Compound, Space group, Case, Method, Remark, Result, observed
Al2NP, P-6m2, -, LDA, without LO-TO splitting, highest optical phonon frequency at Γ 759 1/cm, -
Co3Ir3MoTi, P-4m2, +1% biaxial strain in the (001) plane, PBE, -, density of states N(E) averaged over approximately E_F ± 0.2 eV 0.730 states/eV per atom; E_strain 3.542 meV/atom; average in-plane stress (σ_xx + σ_yy)/2 (tensile > 0) 4.319 GPa, -
Mn2FeNi9, Cmmm, -, PBEsol, -, lattice constant a 4.948 angstrom; unit cell dimension b 14.86 angstrom; c 3.507 angstrom; ρ 8.941 g/cm³; mean nearest-neighbour (NN) spacing 2.460 angstrom; shortest bond length from Ni to its first coordination sphere 2.446 angstrom, -
ordered In0.5Ga0.5P0.5As0.5, P-4m2, -2.4% biaxial strain in the (110) plane, TASK, -, calculated lowest direct bandgap 1.362 eV, -
NbP, I4_1md, +0.5% biaxial strain in the (001) plane, PET-OMat-S (machine-learned potential), -, volume per atom 16.3 A^3/atom, -
Ge3N4, P31c, -, PBEsol, -, static ε_r 10.0, Ge3N4 (phase not stated): static permittivity = 6.5 (film)
Ge7SeTe6, R3, -, PET-MAD-S 1.6 (machine-learned potential), -, elastic stiffness constant C44 32.09 GPa; Voigt-Reuss-Hill Poisson ratio ν_VRH 0.194; longitudinal sound speed in the polycrystalline material 3.229 km/s; transverse elastic wave velocity in the polycrystal 1.990 km/s; Debye temperature from elastic wave velocities 216.8 K, -
ordered AgTa0.5Nb0.5O3, P4/m, -, PBEsol, -, volume per atom 12.0 A^3/atom, -
In2Ag2Au3Sb3, C2/m, -, PBEsol, -, enthalpy of formation 0.03 eV atom⁻¹, -
ordered CdSe0.375Te0.625, Pm, -, HSE03, -, calculated VBM–CBM gap 0.95 eV, -
ordered Cs0.5Li0.5TaO3, Fm-3m, -, PBEsol, -, ρ 7.629 g/cm³; mean nearest-neighbour (NN) spacing 2.178 angstrom; lattice constant a 8.044 angstrom; average distance from the Cs site to its 3 nearest neighbors 2.844 angstrom, -
Ti2InCN2, Cm, -1% uniaxial strain along [100], PBE, "doubtful: the average over energy may be far from the value at the Fermi level itself, and can even change the other way", density of states N(E) averaged over approximately E_F ± 0.4 eV 0.294 states/eV per atom, -